{"formula": "F on Si(111)", "xc": "Our DFT code (r2SCAN)", "ionization potential [eV]": 6.74}
{"formula": "CN bound to the (111) surface of silicon", "xc": "VASP (HSE06)", "ionization potential [eV]": 9.40, "electron affinity (EA) [eV]": 8.23}
{"formula": "H/Ge(111) at +2.5% strain", "xc": "Our DFT code (r2SCAN)", "ionization potential [eV]": 4.51, "electron affinity (EA) [eV]": 4.51}
{"formula": "1:1:1 Cl/F/H-terminated diamond (111) surface (ε = +3%)", "xc": "HSE06", "ionization potential [eV]": 6.83, "electron affinity (EA) [eV]": 1.70}
{"formula": "N/OH-functionalized (111) diamond (N:OH = 2:1, ε = +1.5%)", "xc": "Our DFT code (r2SCAN)", "ionization potential [eV]": 6.23, "electron affinity (EA) [eV]": 1.95}
{"formula": "Si(111)–CH3 (ε = −2.5%)", "xc": "HSE06", "ionization potential [eV]": 3.83, "electron affinity (EA) [eV]": 3.00}